DFT results

| crystal | symmetry | theory | result |
|---|---|---|---|
| C9H8BrN3O | P-1 | r²SCAN+rVV10 | shortest C–H bond length 1.08 Å; first-neighbor distance r(N–N) 1.14 Å; shortest C–O bond length 1.22 Å; first-neighbor distance r(C–C) 1.38 Å; shortest C–Br bond length 1.89 Å |
| Sc<sub>8</sub>Co<sub>2</sub>Ru | C2/m | r2SCAN | shortest Sc–Co bond length 2.43 Å; shortest Sc–Ru bond length 2.75 Å |
| InGaBi | P2<sub>1</sub>/m | r²SCAN+rVV10 | shortest In–Ga bond length 2.83 Å; shortest Ga–Bi bond length 2.89 Å |
| K<sub>2</sub>LiNpS<sub>4</sub> | P2/m | r2SCAN | shortest Np–S bond length 2.51 Å; shortest Li–S bond length 2.68 Å; shortest K–S bond length 3.10 Å |
| ScAg<sub>2</sub>In | P6<sub>3</sub>/mmc | r2SCAN | first-neighbor distance r(Ag–Ag) 2.75 Å; shortest Ag–In bond length 2.80 Å; shortest Sc–Ag bond length 2.94 Å |
| KPO3 | Pnma | r2SCAN | shortest P–O bond length 1.49 Å; shortest K–O bond length 2.75 Å |
| Ca<sub>2</sub>PdCu<sub>3</sub>As<sub>4</sub> | P-4m2 | r2SCAN | shortest Cu–As bond length 2.36 Å; shortest Pd–As bond length 2.53 Å; shortest Ca–As bond length 3.19 Å |
| Zr<sub>3</sub>RhC | Cmcm | r2SCAN | shortest Zr–C bond length 2.31 Å; shortest Zr–Rh bond length 2.74 Å |
| CuSnAs<sub>2</sub> | I-42d | r2SCAN | shortest Cu–As bond length 2.36 Å; shortest Sn–As bond length 2.64 Å |
| RbAgAl<sub>2</sub>Cl<sub>8</sub> | P-3 | r²SCAN+rVV10 | shortest Al–Cl bond length 2.14 Å; shortest Ag–Cl bond length 2.73 Å; shortest Rb–Cl bond length 3.63 Å |
| SrRhCu3 | Cmcm | r2SCAN | first-neighbor distance r(Cu–Cu) 2.42 Å; first-neighbor distance r(Rh–Rh) 2.51 Å; shortest Sr–Cu bond length 3.03 Å |
| Na<sub>3</sub>ScU<sub>2</sub>Te<sub>6</sub> | C2/m | r²SCAN+rVV10 | shortest Sc–Te bond length 2.98 Å; shortest U–Te bond length 3.15 Å; shortest Na–Te bond length 3.16 Å |
| Mo<sub>2</sub>P<sub>4</sub>O<sub>15</sub> | P2<sub>1</sub>/c | r²SCAN+U | shortest P–O bond length 1.48 Å; shortest Mo–O bond length 1.66 Å |
| HfTi5In7 | Imm2 | r2SCAN | first-neighbor distance r(Ti–Ti) 2.77 Å; shortest Ti–In bond length 2.87 Å; first-neighbor distance r(In–In) 2.88 Å; shortest Hf–In bond length 2.92 Å |
| CmPtAs | P-6m2 | r2SCAN | shortest Pt–As bond length 2.48 Å; closest curium–platinum separation 3.18 Å |
| Rh<sub>3</sub>Pt<sub>8</sub>Cu<sub>2</sub> | P-1 | r2SCAN | shortest Pt–Cu bond length 2.67 Å; shortest Rh–Pt bond length 2.67 Å; first-neighbor distance r(Pt–Pt) 2.70 Å |
| AlSnSe<sub>2</sub> | I4/mcm | r²SCAN+rVV10 | shortest Al–Se bond length 2.41 Å; shortest Sn–Se bond length 3.06 Å |
| PrZnSn | P6<sub>3</sub>/mmc | r2SCAN | shortest Zn–Sn bond length 2.70 Å; shortest Pr–Zn bond length 3.07 Å; shortest Pr–Sn bond length 3.29 Å |
| tin difluoride (SnF<sub>2</sub>) | P4<sub>2</sub>/mnm | r2SCAN | shortest Sn–F bond length 2.37 Å |
| K<sub>2</sub>Sn<sub>3</sub>Br<sub>8</sub> | C2/m | r²SCAN+rVV10 | shortest Sn–Br bond length 2.86 Å; shortest K–Br bond length 3.24 Å |
| Sc<sub>3</sub>MgIn<sub>4</sub> | I4/mmm | r2SCAN | shortest Sc–In bond length 3.09 Å; shortest Mg–In bond length 3.13 Å |
| RbKCO<sub>3</sub> | C2/c | r2SCAN | shortest C–O bond length 1.29 Å; shortest K–O bond length 2.67 Å; shortest Rb–O bond length 2.94 Å |
| C<sub>32</sub>H<sub>28</sub>CuN<sub>4</sub>O<sub>8</sub> | P-1 | r²SCAN+rVV10 | shortest H–C bond length 1.07 Å; shortest C–O bond length 1.21 Å; first-neighbor distance r(C–C) 1.35 Å; shortest N–C bond length 1.37 Å; shortest N–Cu bond length 2.00 Å |
| Ba<sub>2</sub>Cu<sub>4</sub>SnGe<sub>3</sub> | P-4m2 | r2SCAN | shortest Cu–Ge bond length 2.53 Å; shortest Cu–Sn bond length 2.65 Å; shortest Ba–Cu bond length 3.36 Å |